Computed values

gaseous CCl2BrI, name: bromodichloroiodomethane | ωB97X-D3(BJ) | Cl-C-I bond angle 110 °